Simulation summary

formula & space group & system & measured & functional & remark & result \\
\hline
B$_{3}$SbP$_{4}$ & P-4m2 & - & - & PBEsol & - & density 3.921 g/cm³; mean distance to the nearest neighbour 2.068 Å; lattice constant a 3.137 Å; lattice constant c 11.97 Å; mean distance from the Sb site to its 4 nearest neighbours 3.003 Å \\
L10 NiFe & P4/mmm & +1% biaxial strain in the (110) plane & - & PBEsol & - & strain normal to the (110) plane -1.315 % \\
Sr$_{2}$FeP$_{2}$O$_{8}$ & C2/m & - & - & PBE+U & - & formation energy -3.00 eV/atom \\
Mg$_{6}$S$_{4}$SeTe & P3m1 & - & - & PBEsol & - & lowest optical phonon at the zone centre (negative if imaginary) 27.60 cm⁻¹ \\
Ti$_{3}$VO$_{8}$ & C2/m & - & - & PBEsol & - & volume 10.2 Å³/atom \\
LaMnO$_{3}$ & Pm-3m & external pressure of 2 GPa & LaMnO3 (phase not stated) at ambient pressure: density = 6600 kg/m³ (298 K, theoretical density from lattice constants) & PBE & - & lattice constant a 3.886 Å; density 6.843 g/cm³; mean distance to the nearest neighbour 2.104 Å; mean distance from the Mn site to its 6 nearest neighbours 1.943 Å \\
2H-SiC & P6$_{3}$mc & uniaxial [0001] strain of +1% & unstrained SiC (phase not stated): static permittivity = 9.7 (substrate material) & PBE & - & static dielectric constant 10.6 \\
CrMn3O8 & C2/m & -0.8% uniaxial strain along [001] & - & PBE & - & net magnetic moment 0.09 μB/atom \\
Ga4NPSb2 & R3m & - & - & PBEsol & - & volume 21.8 Å³/atom \\
Co$_{3}$PdSi$_{8}$ & Cmmm & - & - & BLYP & doubtful: it includes the strain energy of another functional's geometry & formation energy -0.09 eV/atom \\
ZrGeSi$_{2}$O$_{8}$ & C2 & - & - & HSE06@PBE & - & computed band gap 6.29 eV \\
ordered Sc$_{0.75}$In$_{0.25}$N & R-3m & biaxial ε$_{∥}$ = -2%, (0001) plane & - & PET-OMAD-S+D3(BJ) (machine-learned potential) & - & energy relative to the unstrained cell 12.85 meV/atom; mean in-plane stress, positive in tension -9.535 GPa \\
Ge$_{6}$Sn$_{2}$Se$_{7}$Te & Pm & - & - & PBEsol & - & volume 23.5 Å³/atom \\
ordered Ge$_{0.125}$Si$_{0.875}$ & P-43m & biaxial ε$_{∥}$ = -3.6%, (001) plane & - & Tersoff (force field) & - & energy relative to the unstrained cell 24.32 meV/atom; mean in-plane stress, positive in tension -5.406 GPa \\
EuSr$_{3}$Ta$_{2}$O$_{9}$ & P-3m1 & - & - & PBE+U & - & volume 15.7 Å³/atom \\
Sr3Ni2O5 & Immm & +2.4% biaxial strain in the (100) plane & - & vdW-DF2 & - & net magnetic moment 0.16 μB/atom \\
Pb$_{4}$SnS$_{3}$Se$_{2}$ & I4mm & uniaxial [100] strain of +0.5% & - & r2SCAN & - & computed band gap 0.17 eV \\
Cs$_{2}$Pb$_{2}$Cl$_{3}$I$_{3}$ & Pmm2 & - & - & PET-OMAD-S+D3(BJ) (machine-learned potential) & without LO-TO splitting & highest zone-center phonon frequency 213 cm-1 \\
ordered NiSi$_{0.25}$Ge$_{0.75}$ & Pmn2$_{1}$ & uniaxial [001] strain of +3% & - & PET-OMat-S (machine-learned potential) & - & energy relative to the unstrained cell 3.458 meV/atom; uniaxial stress, positive in tension 2.787 GPa \\
tetragonal rubidium cesium scandium fluoride (Rb₂CsScF₆) & No. 87 & - & - & PBE0 & - & computed smallest direct gap 9.052 eV \\
hexagonal Pt$_{2}$Si & - & - & a = 6.525, c = 3.603 Å (C22), density = 16.271 g/cm³ (β, Fe2P type, X-ray density) & r2SCAN & - & lattice constant a 6.479 Å; lattice constant c 3.615 Å; density 15.86 g/cm³; mean distance to the nearest neighbour 2.412 Å; shortest distance from Pt to its first shell of neighbours 2.366 Å; longest distance from Pt to its first shell of neighbours 2.861 Å \\
InGaAlN3 & Cm & - & - & PBEsol & - & volume 12.3 Å³/atom \\
Ge2Bi3SbTe8 & - & sheet, +3% biaxial strain in its plane & - & HSE06@PBE & - & computed band gap 1.03 eV \\
ScVAs$_{2}$Br$_{2}$ & Pm & - & - & GW (G₀W₀@PBE) & - & computed band gap 0.97 eV \\
beta-LaSc$_{3}$B$_{4}$O$_{12}$ & R32 & uniaxial ε_[1-100] = -3%, ε$_{⊥}$ = 0 & - & PBEsol & - & mean distance to the nearest neighbour 1.521 Å; shortest distance from O to its first shell of neighbours 1.365 Å; longest distance from O to its first shell of neighbours 1.380 Å \\
ordered Hf$_{0.5}$Ti$_{0.5}$S$_{2}$ & I4$_{1}$/amd & - & - & PBE & - & mean electron effective mass 0.76 m_e \\
Fe$_{4}$Co$_{3}$Ni & I4/mmm & biaxial ε$_{∥}$ = -1.2%, (100) plane & - & PBE & - & net magnetic moment 2.12 μB/atom \\
Ti$_{4}$WC$_{5}$ & R-3m & uniaxial [0001] strain of +2% & - & rSCAN & - & density of states within about 0.2 eV of the Fermi level 0.197 states/eV per atom \\
SiSn & I-4m2 & at 6 GPa & - & PBE & - & density of states within about 0.2 eV of the Fermi level 0.386 states/eV per atom; mean Fermi velocity 12.72 10⁵ m/s \\
Fe$_{7}$CoPdNi$_{5}$ & P4mm & - & - & PBEsol & - & volume 11.1 Å³/atom \\
Ba$_{2}$ZrHfO$_{6}$ & P4/mmm & - & - & PBE & - & mean electron effective mass 0.51 m_e \\
MgInAlO$_{4}$ & R3m & biaxial ε$_{∥}$ = +1.6%, (0001) plane & - & MACE-MPA-0 (machine-learned potential) & - & volume 11.8 Å³/atom \\